{"formula": "amorphous In-Ga-Zn oxide (In:Ga:Zn = 3:2:1)", "case": "In atom (bonded to 5 O at 2.06 to 2.32 Å) (the lower in coupling of 2 such), defect-free, quenched sample 7", "xc": "r2SCAN", "remark": "such values missed their lab check, which had only other elements; a learned potential made the glass", "QCC C_Q for In-115 [MHz]": -344, "asymmetry ηQ of the quadrupole coupling tensor": 0.71}
{"formula": "α-cristobalite SiO2(101) slab with 4.9 single Si–OH groups per square nanometer of surface", "case": "reaction O-W(NtBu)2(NMe2)* + H2O + H2O → O-W(NtBu)2(OH)* + HNMe2 + H2O (co-reactant's ligand exchange; following O-H* + W(NtBu)2(NMe2)2 → O-W(NtBu)2(NMe2)* + HNMe2; the grafted W is bonded to one O of the surface), computational cell spanning 1.63 nm^2", "xc": "rev-vdW-DF2//r²SCAN+rVV10", "remark": "not checked against measurements", "E_ads of both molecules co-adsorbed before reaction, negative when bound [eV]": -0.55, "ΔE_rxn (separated reactants → separated products) [eV]": 0.16, "overall reaction energy at the most favourable site found (isolated reactants → isolated products) [eV]": 0.04, "pre-desorption reaction energy E_rxn (vs. separated reactants) [eV]": -1.26, "desorption energy of both gaseous products [eV]": 1.41}
{"formula": "tellurium-doped InSb (F-43m) with a dopant concentration of 9.0×10²⁰ atoms/cm³ (6.25% of the antimony replaced)", "case": "non-SOC calculation, ordered array of charge-neutral dopants, undoped r2SCAN+rVV10 cell parameters", "xc": "TASK on r²SCAN geometries", "remark": "not checked against measurements; the sampled k-points may miss some valleys", "EF − E_CBM [eV]": 1.124}
{"formula": "antiferroelectric lead zirconium oxide", "case": "Fe at the Zr position", "xc": "r2SCAN", "minimum Fe–O interatomic distance in charge state +3 [angstrom]": 1.79, "iron displacement from the lattice site in the +3 charge state [angstrom]": 0.10, "minimum Fe–O interatomic distance in charge state +1 [angstrom]": 1.82, "iron displacement from the lattice site in the +1 charge state [angstrom]": 0.05, "minimum Fe–O interatomic distance in charge state 0 [angstrom]": 1.83, "iron displacement from the lattice site in the 0 charge state [angstrom]": 0.08}
{"formula": "deprotonation of [WOCl(OH)2(H2O)2] to [WOCl(OH)3(H2O)]⁻ and H⁺ in aqueous solution", "xc": "PBE0-D3(BJ)/SMD//B3LYP-D4 with no outer waters and a literature proton hydration energy", "remark": "the same calculation in ωB97M-V/SMD missed its lab check; the method's mean absolute error on like measurements is 4.1 log units", "−log₁₀ Ka (T = 25 °C)": 3.5}
{"formula": "4H-SiC", "sg": "P63mc", "case": "Cd on C's site, 4H polytype, hexagonal (h) C site, neutral, 2 unpaired electrons", "xc": "HSE06 (partly with r²SCAN force constants) + T-matrix", "remark": "not checked against measurements; leaves out scattering by the defect's spin or reorientation; from a small supercell, whose images affect the defect strongly", "lowest resonance frequency in phonon scattering from the phase shifts, including broad resonances [THz]": 2.8}
{"formula": "amorphous In-Ga-Zn oxide (In:Ga:Zn = 2:1:1)", "case": "O atom (neighbours In at 2.09 Å (which has 5 O), In at 2.13 Å (4 O), In at 2.29 Å (6 O), In at 2.30 Å (6 O); 2.55 Å from the defect) at an O vacancy (charge +2; the missing O was bonded to 3 In; nearest metals In at 2.2 Å, In at 2.5 Å, Ga at 2.7 Å, Zn at 2.7 Å and Zn at 2.8 Å)", "xc": "r²SCAN with half a core hole", "remark": "such values missed their lab check; a learned potential made the glass; includes a lasting rearrangement of the glass", "O K-edge absorption onset shift relative to the same atom without the defect [eV]": -0.31, "centre-of-gravity shift of the O K-edge absorption spectrum with respect to the same atom in the defect-free cell [eV]": -0.21}
{"formula": "B1 magnesia", "case": "complex of N at the O position and Na at the Mg position, most stable geometry for each charge state", "xc": "HSE06", "remark": "the supercell may bias an open shell's anisotropy; not checked against measurements", "defect level E(+3/0) − Ev, hydrostatic strain with ΔV/V₀ = -1.5% [eV]": 0.699, "defect level E(+3/0) − Ev, hydrostatic strain with ΔV/V₀ = +1.5% [eV]": 0.875, "defect level (+3/0) above Ev with -2% biaxial strain in the (001) plane, in the energetically preferred orientation [eV]": 0.629, "defect level (+3/0) above Ev with +2% biaxial strain in the (001) plane, in the energetically preferred orientation [eV]": 0.958, "(+3/0) charge transition level above the VBM at -1% strain under uniaxial stress along [110], most favorable defect orientation [eV]": 0.729, "(+3/0) charge transition level above the VBM at +1% strain under uniaxial stress along [110], most favorable defect orientation [eV]": 0.791}
{"formula": "Si on Ga's site with added H near the interface of pseudomorphic Al0.25Ga0.75N on GaN(0001)", "case": "4.2 Å into the Al0.25Ga0.75N from interface 1, the Ga face, (0001), of GaN against Al0.25Ga0.75N", "xc": "HISS", "remark": "one site in one model; a metastable level in HSE06; the passivant doesn't stay bonded at the defect; its depth differs with its charge; the same calculation in HSE06 missed its lab check", "Fermi level position above the GaN VBM where the stable charge state changes between +2 and +1 [eV]": 3.97}
{"formula": "a-HfO2 (6.7 OH/nm²)", "case": "C atom (bonded to N and 3 C) of intact adsorbed tBuNH2, surface coverage 0.84 nm⁻²", "xc": "HSE06 ΔSCF on r²SCAN+rVV10 geometries", "remark": "its lab check passed, but had no case like this; one small patch, and a learned potential made the glass", "C 1s BE (vs. E_vac of the adsorbate-free surface, one-point calibration to experiment) [eV]": 291.11}
{"formula": "ordered Hf0.5Zr0.5O2", "sg": "Pc, no. 7", "case": "complex of N at the O position and W at the Hf position, ordered alloy, lowest-energy configuration for each charge state", "xc": "DD-r²SCAN", "remark": "its two charges lie on unlike sites or axes; not checked against measurements", "transition level ε(0/-) measured from the VBM [eV]": 4.39, "shift per unit pressure of the (0/-1) defect level measured from the valence band edge, ET − EV [meV/GPa]": -7, "pressure derivative of the (0/-1) level depth below the conduction-band minimum [meV/GPa]": 21}
{"formula": "non-crystalline In–Ga–Zn oxide with [In]:[Ga]:[Zn] = 4:1:1", "case": "O atom (bonded to 4 In; 3.83 Å from the defect) at interstitial H (charge -1; as a hydroxyl; nearest metals In at 2.4 Å, Ga at 2.5 Å, In at 2.5 Å, In at 2.6 Å and Zn at 2.7 Å)", "xc": "HSE06 on r²SCAN geometries", "remark": "such values missed their lab check; a learned potential made the glass; it may ionize in a larger cell; metals trap two of the electrons, and in HSE06 such forms are almost never as stable as charge +1; includes a lasting rearrangement of the glass; the sign means little, as η is near 1", "C_Q (e²qQ/h) of ¹⁷O [MHz]": 1.85}
{"formula": "gaseous OsI2", "case": "name: osmium diiodide", "xc": "binary-encounter-Bethe (BEB) theory on G0W0 levels//ωB97X-D3(BJ)", "remark": "not checked against measurements", "Maxwell-averaged electron ionisation rate coefficient ⟨σv⟩ at Te = 2 eV [m³/s]": 9.5e-16, "Maxwell-averaged electron ionisation rate coefficient ⟨σv⟩ at Te = 3 eV [m³/s]": 6.7e-15, "Maxwell-averaged electron ionisation rate coefficient ⟨σv⟩ at Te = 5 eV [m³/s]": 3.6e-14, "Maxwell-averaged electron ionisation rate coefficient ⟨σv⟩ at Te = 10 eV [m³/s]": 1.6e-13}
{"formula": "substitutional Ni on the Cu site at the coincidence-site interface of Al-terminated θ-CuAl2(001) and O-terminated α-quartz SiO2(0001)", "case": "one impurity atom per 1.08 nm², near-coincidence match of 3:5 surface cells, in-plane rotation 15°, misfit accommodated by straining SiO2 3.5% and -0.4%", "xc": "r2SCAN", "remark": "not checked against measurements; an idealized interface, with no sites tried inside the SiO2; the partner has distorted", "minimum segregation energy over all sites, relative to a substitutional site in bulk CuAl2 (negative if bound) [eV]": -0.28}
{"formula": "α-quartz germanium oxide", "case": "S–vacancy pair moving on the O sublattice, path: the lowest for long-range travel along one line, charge +2", "xc": "PBEsol", "remark": "a rival form or path lies close; depends on the cell's size; not checked against measurements", "lowest eigenvalue of the saddle-point elastic dipole tensor relative to the orientation-averaged ground state (positive for lattice expansion) [eV]": -16.7, "middle eigenvalue of ΔP = P_saddle − ⟨P_ground state⟩, with ⟨ ⟩ the average over orientations (positive for lattice expansion) [eV]": 0.8, "largest principal value of the saddle-point elastic dipole tensor relative to the orientationally averaged ground-state dipole tensor (positive for lattice expansion) [eV]": 5.5}
{"formula": "NiSi", "sg": "Pnma", "case": "Ga on Si's site, MnP type structure, 96-site supercell", "xc": "r2SCAN", "remark": "not checked against measurements", "site preference energy relative to Ga on the Ni site, in the Si-rich limit [eV]": 1.83, "formation energy of interstitial Ga minus that of this configuration, Si-rich limit [eV]": 3.31}
{"formula": "gaseous GeMe3(NCO)", "case": "name: (isocyanato)trimethylgermane", "xc": "binary-encounter-Bethe (BEB) theory on G0W0 levels//ωB97X-D3(BJ)", "remark": "not checked against measurements", "Maxwell-averaged electron ionisation rate coefficient ⟨σv⟩ at Te = 2 eV [m³/s]": 2.7e-16, "Maxwell-averaged electron ionisation rate coefficient ⟨σv⟩ at Te = 3 eV [m³/s]": 2.6e-15, "Maxwell-averaged electron ionisation rate coefficient ⟨σv⟩ at Te = 5 eV [m³/s]": 2e-14, "Maxwell-averaged electron ionisation rate coefficient ⟨σv⟩ at Te = 10 eV [m³/s]": 1.1e-13}
{"formula": "O vacancy near the SiO2/Si(001) interface (model 3)", "case": "0.9 Å into the Si from interface 1, total charge 0, reaction: Si-Si + H2 → Si-H + H-Si", "xc": "r²SCAN + transition-state theory with a kT/h prefactor", "remark": "one path at one site in one model; not checked against measurements", "log₁₀ of the forward reaction rate (s⁻¹) including zero-point energy at 125 °C": -5.6, "log₁₀ of the forward reaction rate (s⁻¹) including zero-point energy at 400 °C": 2.2, "log10 of the reverse-reaction rate per second with zero-point vibrational energy correction, 125 °C": -11.8, "log10 of the reverse-reaction rate per second with zero-point vibrational energy correction, 400 °C": -1.4}
{"formula": "pristine Ge(001)(2×1)", "case": "band of the scissor of AsH2 bonded to Ge (one mode per cell) at the reacting site after the step AsH3(g) → AsH2* + H* (at the two atoms of one dimer (bare Ge and bare Ge)), slab model with a cell area of 2.6 nm²", "xc": "PBEsol", "remark": "not checked against measurements; the product may have lower forms", "per-cell infrared absorption intensity for light polarized normal to the surface [km/mol]": 0.2}
{"formula": "cubic indium sesquioxide", "case": "Re at the In position, indium site having 6 oxygen neighbours, mean distance 2.19 Å, excess of spin-up over spin-down worth 1 μB at charge +3 and 2 μB at charge +2", "xc": "r2SCAN", "remark": "from an extrapolated curve; such values missed their lab check", "ΔE_rel at q = +2, initial geometry q = +3 [eV]": 0.86, "Huang–Rhys factor S for relaxation in charge state +2 from the geometry of charge state +3": 20}
{"formula": "a-InZnO (In:Zn = 1:5)", "case": "Zn atom (bonded to 4 O; 3.58 Å from the defect) at an O vacancy holding one H (charge +1; as H on metal; the missing O was bonded to 2 In and 2 Zn; nearest metals Zn at 1.9 Å, In at 2.2 Å, In at 2.4 Å, Zn at 2.7 Å and Zn at 3.6 Å)", "xc": "r2SCAN", "remark": "such values missed their lab check; a learned potential made the glass", "C_Q(⁶⁷Zn) [MHz]": 15.4, "asymmetry ηQ of the quadrupole coupling tensor": 0.27}
{"formula": "hydroxylated (0001) slab of wurtzite ZnO (bridging OH: 5.6 nm⁻²)", "case": "surface O atom (bonded to H and 2 Zn; accepting an H bond from O; 0.1 Å above the adsorbate-free surface's top heavy atom; one of 2 alike) beside intact adsorbed Hf(NMe2)4, surface coverage 0.92 nm⁻²", "xc": "r²SCAN ΔSCF on r²SCAN+rVV10 geometries", "remark": "its lab check passed, but had no case like this; the slab has an unscreened polarization field; the slab's own field lowers the top's lines by roughly 0.2 eV against the substrate's; a bond of the surface opens", "O 1s BE (vs. E_vac of the adsorbate-free surface, one-point calibration to experiment) [eV]": 534.13, "O 1s CLS relative to the substrate component [eV]": 0.86, "initial-state contribution to the O 1s core-level shift relative to the substrate peak [eV]": -0.05}
{"formula": "amorphous In-Zn oxide (In:Zn = 1:3)", "case": "Zn atom (bonded to 4 O; 3.56 Å from the defect) at an O vacancy holding two H (charge +2; as one H on metal and a hydroxyl; the missing O was bonded to 1 In and 3 Zn; nearest metals In at 1.9 Å, Zn at 2.2 Å, Zn at 2.2 Å, Zn at 2.3 Å and In at 3.3 Å)", "xc": "r2SCAN", "remark": "such values missed their lab check; a learned potential made the glass", "C_Q(⁶⁷Zn) [MHz]": 12.8, "asymmetry ηQ of the quadrupole coupling tensor": 0.53}
{"formula": "bare Ta(110)", "case": "ordered monolayer of the sulfonic acid C12H26O3S (R-SO3H → RSO3* + ½ H2, R = dodecyl), 3.72 molecules per nm², 2 per cell", "xc": "BEEF-vdW on rev-vdW-DF2 geometries", "remark": "this kind of calculation missed its lab check; such changes were mostly too negative", "work function change upon coating [eV]": -2.66}
{"formula": "AuAl2 (purple gold)", "sg": "Fm-3m, no. 225", "case": "vacancy-mediated Si diffusion, Al-site substitutional–vacancy pair, vacancy also on the Al site", "xc": "r2SCAN", "Bader charge on Si in the most stable configuration [e]": 0.47, "local magnetic moment on Si in the most stable configuration [μB]": 0, "relaxation volume in the lowest-energy state [Å³]": -5.7, "closest Si-Au contact in the lowest-energy structure [angstrom]": 2.54, "closest Si-Al contact in the lowest-energy structure [angstrom]": 3.01}
{"formula": "fluorine incorporated in place of oxygen in an amorphous In-Zn-O network (In-to-Zn ratio of 5 to 1)", "case": "oxygen site, original nearest neighbors: Zn 2.07 Å, In 2.16 Å, In 2.19 Å, In 2.33 Å", "xc": "DD-PBE0", "remark": "a learned potential made the glass; not checked against measurements; one site in one model; includes a lasting rearrangement of the glass", "Fermi level, counted upwards from the conduction band minimum, at which the ion takes two electrons and parts into a neutral O vacancy and a distant ion (charge +1) [eV]": 1.18}
{"formula": "AlAs(110) clean surface", "case": "reaction AsH2C(CH3)3(g) → AsH2* + C(CH3)3* (dissociative adsorption; AsH2 goes to the As atom and C(CH3)3 to the Al atom) at two bonded surface atoms (bare Al and bare As), 1.36 nm² simulation cell", "xc": "ωB97M-V//r²SCAN+rVV10", "remark": "not checked against measurements", "binding energy before reaction (negative if bound) [eV]": -1.21, "reaction energy from separated reactants to product [eV]": -0.99}
{"formula": "CH3 adsorbed on Mo(321) precovered with 10.8 F per nm²", "case": "1.11 nm² cell", "xc": "RPBE//rev-vdW-DF2", "remark": "the same calculation in rev-vdW-DF2 missed its lab check on clean surfaces", "adsorbate binding energy (negative = attractive) [eV]": -1.14, "ΔΔE_ads vs. clean surface (positive = weaker binding) [eV]": 1.20}
{"formula": "initially bare Si(111), with adatoms and rest atoms (2×2), after adsorbing 19.5 F per nm²", "case": "1.53 nm² cell", "xc": "r²SCAN+rVV10", "remark": "a rebuilt layer, which a real surface needn't reach; from a provisional projection", "pre-modification mean ICOHP of intact back bonds to Si for lifted surface Si coordinated by 3 added F [eV]": -5.29, "avg. ICOHP, intact back bonds to Si (modified surface, lifted surface Si bonded to 3 added F) [eV]": -6.23}
{"formula": "zinc-blende Ge0.5Si0.5", "sg": "F-43m, no. 216", "case": "O at the Ge position, ordered supercell, q = -1, 1 unpaired electron, off-site O (interstitial–vacancy-like), no phonon–carrier scattering, 1×10²⁰ cm⁻³", "xc": "HSE06 (partly with r²SCAN force constants) + T-matrix and Boltzmann transport", "remark": "the same calculation in r2SCAN missed its lab check on dopants that give free carriers; leaves out scattering by the defect's spin or reorientation; from a small supercell, whose images affect the defect strongly; the real, disordered material conducts heat much less well", "mean defect-induced phonon scattering rate at 0.5 THz [ns⁻¹]": 0.076, "mean defect-induced phonon scattering rate at 1 THz [ns⁻¹]": 1.4, "mean defect-induced phonon scattering rate at 1.5 THz [ns⁻¹]": 11, "mean defect-induced phonon scattering rate at 2 THz [ns⁻¹]": 82, "mean defect-induced phonon scattering rate at 3 THz [ns⁻¹]": 110, "mean defect-induced phonon scattering rate at 4 THz [ns⁻¹]": 110}
{"formula": "β-Si3N4(0001) surface terminated with 6.0 NH2 and 6.0 NH per nm²", "case": "band of the symmetric N-H stretch of NH2 bonded to Hf (the lower in wavenumber of 2 such; one mode per cell) at the reacting site after the step N-HfCl2(NH2)* + NH3 → N-HfCl(NH2)2* + HCl (earlier: HfCl4 binds at N-H and loses Cl as HCl, then NH3 replaces the grafted group's Cl with NH2, releasing HCl), slab model with a cell area of 1.5 nm²", "xc": "rev-vdW-DF2", "remark": "not checked against measurements; the product may have lower forms", "per-cell infrared absorption intensity for light polarized normal to the surface [km/mol]": 0.3}
{"formula": "gaseous Cu(nacnac)(SMe2)⁺", "case": "doublet, cation of: (dimethyl sulfide)(N,N'-dimethyl-2,4-pentanediiminato)copper", "xc": "ωB97X-D3(BJ)", "shortest centre–ligand Cu–N bond distance [angstrom]": 1.995, "longest Cu–N distance from the central atom to a ligand [angstrom]": 2.000, "interatomic distance d(Cu-S) [angstrom]": 2.201, "N-Cu-N bond angle [deg]": 97, "smallest angle subtended at copper by its nitrogen and sulfur neighbours [deg]": 130, "∠(N–Cu–S)_max [deg]": 132}